The C–vacancy complex (C_O–V_O) in alpha-aluminum oxide (net spin 1 μB at charge -1 and 0 μB at charge -2, in a metastable form at charge -2) was studied in DFT (r2SCAN), where its mass-weighted displacement ΔQ between the charge states (-1/-2) equals 2.05 amu^½ Å and its largest displacement of an atom between the charge states (-1/-2) equals 0.27 Å.